r2SCAN meta-GGA run on Mn2Fe (001) surface in C2/c, 7.8 Å thick layer finished: mean distance to the closest neighbouring atom = 2.304 Å, slab thickness d between the centres of the outermost atoms = 5.761 Å, separation of the closest pair of atoms = 2.292 Å
DFT (PBEsol) run on L12 Pd3Sn in Pm-3m, (311) surface, 4.8 Å film finished: mean distance to the closest neighbouring atom = 2.644 Å, slab thickness d between the centres of the outermost atoms = 3.670 Å, separation of the closest pair of atoms = 2.631 Å
HSE06+D3 run on Sn2PtS6 in C2/m, 2D sheet, 2-layer finished: mean distance to the closest neighbouring atom = 2.450 Å, separation of the outermost nuclei along the surface normal = 8.903 Å, average layer-to-layer distance = 5.941 Å
DFT (PBEsol) run on Fe5GaAl4 in P4/mmm, (110) surface, 8.1 Å film finished: mean distance to the closest neighbouring atom = 2.468 Å, slab thickness d between the centres of the outermost atoms = 6.744 Å, separation of the closest pair of atoms = 2.440 Å
r2SCAN meta-GGA run on In2AlSb3 (010) surface in Imm2, 20.3 Å thick layer finished: mean distance to the closest neighbouring atom = 2.733 Å, slab thickness d between the centres of the outermost atoms = 18.55 Å, separation of the closest pair of atoms = 2.670 Å
DFT (PBEsol) run on VIr3In2 (101) surface in P4/mmm, 8.4 Å thick layer finished: mean distance to the closest neighbouring atom = 2.611 Å, slab thickness d between the centres of the outermost atoms = 7.579 Å, separation of the closest pair of atoms = 2.469 Å
DFT (PBEsol) run on FePt2Ga (100) surface in I4/mmm, 3.9 Å thick layer finished: mean distance to the closest neighbouring atom = 2.575 Å, slab thickness d between the centres of the outermost atoms = 2.153 Å, separation of the closest pair of atoms = 2.559 Å
r2SCAN meta-GGA run on Pd3AgZn (001) surface in C2/m, 14.1 Å thick layer finished: mean distance to the closest neighbouring atom = 2.615 Å, slab thickness d between the centres of the outermost atoms = 13.23 Å, separation of the closest pair of atoms = 2.545 Å
HSE06 hybrid DFT run on BaLaAgS3 (010) surface in P21/m, 4.2 Å thick layer finished: mean distance to the closest neighbouring atom = 2.616 Å, slab thickness d between the centres of the outermost atoms = 3.538 Å, separation of the closest pair of atoms = 2.387 Å
r2SCAN meta-GGA run on V3Mo2Rh (101) surface in P4/mmm, 8.6 Å thick layer finished: mean distance to the closest neighbouring atom = 2.504 Å, slab thickness d between the centres of the outermost atoms = 7.295 Å, separation of the closest pair of atoms = 2.388 Å
DFT (PBEsol) run on L10 NiFe (110) surface, 3.5 Å thick layer finished: mean distance to the closest neighbouring atom = 2.402 Å, slab thickness d between the centres of the outermost atoms = 1.717 Å, separation of the closest pair of atoms = 2.375 Å
r2SCAN meta-GGA run on VMoN (100) surface in P4/nmm, 4.3 Å thick layer finished: mean distance to the closest neighbouring atom = 1.940 Å, slab thickness d between the centres of the outermost atoms = 2.835 Å, separation of the closest pair of atoms = 1.867 Å
r2SCAN meta-GGA run on MgHf2C (11-20) surface in R-3m, 4.9 Å thick layer finished: mean distance to the closest neighbouring atom = 2.390 Å, slab thickness d between the centres of the outermost atoms = 3.088 Å, separation of the closest pair of atoms = 2.122 Å
r2SCAN meta-GGA run on Sc4Ru2ZnGa (11-20) surface in R-3m, 6.9 Å thick layer finished: mean distance to the closest neighbouring atom = 2.741 Å, slab thickness d between the centres of the outermost atoms = 4.704 Å, separation of the closest pair of atoms = 2.608 Å
HSE06 hybrid DFT run on MgPb4S2Se3 (11-20) surface in R3m, 8.3 Å thick layer (remark: doubtful: the cells may differ in a second way, such as a distortion that only some of them made, so their differences needn't come from the stated change) finished: mean distance to the closest neighbouring atom = 2.699 Å, slab thickness d between the centres of the outermost atoms = 6.688 Å, separation of the closest pair of atoms = 2.463 Å
r2SCAN meta-GGA run on In5N4P (11-20) surface in R3m, 7.2 Å thick layer finished: mean distance to the closest neighbouring atom = 2.148 Å, slab thickness d between the centres of the outermost atoms = 7.008 Å, separation of the closest pair of atoms = 2.066 Å
HSE06 hybrid DFT run on Ca4O3F2 (001) surface in C2/m, 14.3 Å thick layer finished: mean distance to the closest neighbouring atom = 2.299 Å, slab thickness d between the centres of the outermost atoms = 12.53 Å, separation of the closest pair of atoms = 2.252 Å
r2SCAN meta-GGA run on V5GaAl2 in I4/mmm, (100) surface, 3.7 Å film finished: mean distance to the closest neighbouring atom = 2.506 Å, slab thickness d between the centres of the outermost atoms = 2.511 Å, separation of the closest pair of atoms = 2.403 Å
DFT (PBEsol) run on RhCo4Ga5 in P4/mmm, (110) surface, 6.1 Å film finished: mean distance to the closest neighbouring atom = 2.438 Å, slab thickness d between the centres of the outermost atoms = 4.362 Å, separation of the closest pair of atoms = 2.365 Å
HSE06 hybrid DFT run on Hg2Zn3Se5 in Imm2, (100) surface, 4.1 Å film finished: mean distance to the closest neighbouring atom = 2.429 Å, slab thickness d between the centres of the outermost atoms = 2.911 Å, separation of the closest pair of atoms = 2.382 Å
r2SCAN meta-GGA run on RuCu5 (100) surface in C2/m, 11.5 Å thick layer finished: mean distance to the closest neighbouring atom = 2.484 Å, slab thickness d between the centres of the outermost atoms = 10.10 Å, separation of the closest pair of atoms = 2.456 Å
r2SCAN meta-GGA run on Pd5Ag3 (110) surface in Fmmm, 9.1 Å thick layer finished: mean distance to the closest neighbouring atom = 2.747 Å, slab thickness d between the centres of the outermost atoms = 7.031 Å, separation of the closest pair of atoms = 2.709 Å
r2SCAN meta-GGA run on ScAu5 (10-10) surface in P-62m, 13.0 Å thick layer finished: mean distance to the closest neighbouring atom = 2.802 Å, slab thickness d between the centres of the outermost atoms = 11.54 Å, separation of the closest pair of atoms = 2.660 Å
r2SCAN meta-GGA run on GaAl2As3 (11-20) surface in P3m1, 6.0 Å thick layer finished: mean distance to the closest neighbouring atom = 2.437 Å, slab thickness d between the centres of the outermost atoms = 4.474 Å, separation of the closest pair of atoms = 2.419 Å
r2SCAN meta-GGA run on HfPdNi (110) surface in I4mm, 4.6 Å thick layer finished: mean distance to the closest neighbouring atom = 2.467 Å, slab thickness d between the centres of the outermost atoms = 2.356 Å, separation of the closest pair of atoms = 2.425 Å
r2SCAN meta-GGA run on Sr2Cu (100) surface in I4/mcm, 11.4 Å thick layer finished: mean distance to the closest neighbouring atom = 3.064 Å, slab thickness d between the centres of the outermost atoms = 10.22 Å, separation of the closest pair of atoms = 3.035 Å
r2SCAN meta-GGA run on AlSnS2 (11-20) surface in R-3m, 5.2 Å thick layer finished: mean distance to the closest neighbouring atom = 2.397 Å, slab thickness d between the centres of the outermost atoms = 3.817 Å, separation of the closest pair of atoms = 2.236 Å
r2SCAN meta-GGA run on BaPd2P4 (100) surface in I4/mmm, 3.4 Å thick layer finished: mean distance to the closest neighbouring atom = 2.414 Å, slab thickness d between the centres of the outermost atoms = 3.143 Å, separation of the closest pair of atoms = 2.208 Å
r2SCAN meta-GGA run on RhPtNiAl3 (110) surface in P4mm, 4.1 Å thick layer finished: mean distance to the closest neighbouring atom = 2.508 Å, slab thickness d between the centres of the outermost atoms = 2.144 Å, separation of the closest pair of atoms = 2.452 Å
r2SCAN meta-GGA run on Cu2AsCl in P3m1, (11-20) surface, 6.6 Å film finished: mean distance to the closest neighbouring atom = 2.305 Å, slab thickness d between the centres of the outermost atoms = 7.197 Å, separation of the closest pair of atoms = 2.169 Å
r2SCAN meta-GGA run on CaSn2Bi2 in R-3m, (10-11) surface, 11.6 Å film finished: mean distance to the closest neighbouring atom = 2.985 Å, slab thickness d between the centres of the outermost atoms = 11.79 Å, separation of the closest pair of atoms = 2.816 Å
r2SCAN meta-GGA run on PtPS in P213, (001) surface, 11.6 Å film finished: mean distance to the closest neighbouring atom = 2.222 Å, slab thickness d between the centres of the outermost atoms = 10.09 Å, separation of the closest pair of atoms = 2.138 Å